Simulation summary

DFT (LDA) predicts that a Ru_V center in VCo₃ in No. 221 (1 in 8) has a density of states within about 0.4 eV of the Fermi energy of 1.127 states/eV per atom.
DFT-PBEsol gives ZrNiSi in Pnma a density of states within about 0.4 eV of the Fermi energy of 0.483 states/eV per atom.
DFT (r2SCAN) gives a neutral In_Hg center (11-fold site) in Ba₃Hg₁₀In in No. 12 (28-atom cell) a density of states within about 0.4 eV of the Fermi energy of 0.467 states/eV per atom.
TPSS gives RuRh7Pt4 in P-3m1 a density of states within about 0.4 eV of the Fermi energy of 1.445 states/eV per atom.
vdW-DF-cx predicts that a Bi_Ti center in K₂TiNbO₆ in No. 99 (1 in 4) has a density of states within about 0.4 eV of the Fermi energy of 0.394 states/eV per atom, a net spin magnetization integrated over the cell of 0.001 μ_B and a highest spin moment of any atom of 0.000 μ_B.
r2SCAN+rVV10 gives an Ag_Ir center (site 1 of 3) in Y₂Ir₄CoSi₃ in No. 115 (1 in 16) a density of states within about 0.4 eV of the Fermi energy of 0.483 states/eV per atom, a spin polarisation of the electronic states near the Fermi level of 0.24 %, a net spin magnetization integrated over the cell of 7.821 μ_B and a highest spin moment of any atom of 2.012 μ_B.
WC gives a P_N center in Sr₃MnN₃ in No. 176 (1 in 12) a density of states within about 0.4 eV of the Fermi energy of 0.452 states/eV per atom, a spin polarisation of the electronic states near the Fermi level of 52.59 %, a net spin magnetization integrated over the cell of 5.295 μ_B and a highest spin moment of any atom of 1.612 μ_B.
rev-vdW-DF2 predicts that Sc₃CoAl₃Sn₂ in No. 157 has a density of states within about 0.4 eV of the Fermi energy of 0.461 states/eV per atom.
r2SCAN+SOC gives a neutral Hf interstitial in Hf3B2Bi in P63/mmc (36-atom cell) a density of states within about 0.4 eV of the Fermi energy of 0.423 states/eV per atom.
v2-sregTM gives Zr substituting for Hf (site 5 of 5) in Hf5Ti2C3N4 in R3m (20% Zr) a density of states within about 0.4 eV of the Fermi energy of 0.276 states/eV per atom.
BLYP gives BaPd₂PSb in No. 139 a density of states within about 0.4 eV of the Fermi energy of 0.417 states/eV per atom.
hybrid DFT (HSE06) gives a neutral Zn vacancy (site 2 of 3) in Zn7Al in P-6m2 (48-atom cell) a density of states within about 0.4 eV of the Fermi energy of 0.181 states/eV per atom.
DFT (r2SCAN) predicts that Ba₂Pt₂Au₂BiAsSb₂ in No. 6 has a density of states within about 0.4 eV of the Fermi energy of 0.331 states/eV per atom and a BaPtAuBiSb–BaPtAuAsSb mixing energy (P21/m endmembers as reference) of 8.837 meV/atom.
hybrid DFT (HSE06) gives Sn substituting for Mg in Mg4Pd3In in P4/mmm (1 in 16) a density of states within about 0.4 eV of the Fermi energy of 0.285 states/eV per atom.
MS-PBEl predicts that Mo3Al4 in I4/mmm has a density of states within about 0.4 eV of the Fermi energy of 0.660 states/eV per atom.
DFT-PBEsol gives Co substituting for Pd (next to 6 Au, 2 Cr and 4 Pd) in CrPd3Au2 in P2/m (1 in 12) a density of states within about 0.4 eV of the Fermi energy of 0.923 states/eV per atom, a spin polarisation of the electronic states near the Fermi level of -12.48 %, a net spin magnetization integrated over the cell of 2.101 μ_B and a highest spin moment of any atom of 3.210 μ_B.